paramontroseite vanadium dioxide, -2% isotropic strain within the (001) plane by r²SCAN => longest distance from V to its first shell of neighbours 2.095 Å, strain normal to the (001) plane 1.764 %
calcium pyrovanadate (P-1), +1.5% uniaxial deformation along [010] by r²SCAN => longest distance from V to its first shell of neighbours 2.047 Å, mean transverse strain -0.202 %